DFT results

[PBEsol + transition-state theory with r²SCAN vibrations] cubic AuAl₂ (purple plague) (Fm-3m), Au excess of 0.2 at.% (remark: the same calculation in r2SCAN missed its lab check on diffusion in compounds; a lower path may exist): diffusion activation energy Q of Au for net transport, not tracer diffusion, at 300 °C = 1.72 eV, log₁₀(D / cm² s⁻¹) for net Au transport at 100 °C (non-tracer) = -26.7, log₁₀(D / cm² s⁻¹) for net Au transport at 300 °C (non-tracer) = -18.5, log₁₀(D / cm² s⁻¹) for net Au transport at 400 °C (non-tracer) = -16.3
[r²SCAN + transition-state theory with r²SCAN vibrations] monoclinic AuAl (P2₁/m), 0.2 at.% Au-rich, unit cell with β = 92° (remark: this method missed its lab check on diffusion in compounds; a lower path may exist): Arrhenius activation energy at 300 °C of the net-transport (not tracer) diffusivity of Au (across (100)) = 1.09 eV, log10 of the net-transport (not tracer) diffusivity of Au in cm²/s at 100 °C (across (100)) = -19.4, log10 of the net-transport (not tracer) diffusivity of Au in cm²/s at 300 °C (across (100)) = -14.2, log10 of the net-transport (not tracer) diffusivity of Au in cm²/s at 400 °C (across (100)) = -12.8, Au diffusivity prefactor across (100) (net transport, not tracer) = 3e-05 cm²/s, activation volume of the net-transport (not tracer) diffusivity of Au (across (100)) = 0.72 atomic volumes